Crystal & Symmetry & System & Method & Remark & Density of states within about 0.4 eV of the Fermi energy [states/eV per atom] \\
\hline
ordered W$_{0.25}$Mo$_{0.75}$C & Imm2, No. 44 & - & DFT (PBEsol) & - & 0.204 \\
TiCu6Ni & Pmm2 & - & SCAN & - & 0.644 \\
calcite-type FeBO3 & R-3c & - & DFT (PBEsol) & not the ground state; doubtful: two programs disagree under PBEsol & 0.446 \\
hexagonal WC & P$\bar{6}$m2, No. 187 & substitutional Mo impurity at the W site, 25% Mo doping & DFT-LDA & - & 0.178 \\
Ni4As3Se5 & R3 & - & WC & - & 0.526 \\
Ti7C3N4 & R3m & S substituting for N (site 3 of 4), 25% S & r2SCAN+rVV10 & - & 0.354 \\
MgAgAs-type YAuPb & - & neutral vacant Au site, 24-site supercell & DFT (PBEsol) & - & 0.218 \\
W$_2$MoGe$_2$Si$_4$ & Cm, No. 8 & - & DFT (PBEsol) & - & 0.172 \\
TiMoN2 & P3m1 & Bi substituting for Mo (site 1 of 2), 1 in 8 & DFT (PBEsol) & - & 0.472 \\
CaZrCo$_4$Si$_4$ & C2/m, No. 12 & neutral vacant Si site (site 1 of 2), 30-site supercell & DFT (PBE) & - & 0.659 \\
ordered Zr$_{0.5}$Ti$_{0.5}$N & C2/m, No. 12 & neutral vacant Ti site (site 2 of 2), 24-site supercell & DFT (PBEsol) & - & 0.334 \\
In$_3$SbBi$_2$ & P3m1, No. 156 & substitutional Ge impurity at the In site (next to 1 Bi and 3 Sb), 8.33% Ge doping & DFT (PBEsol) & - & 0.159 \\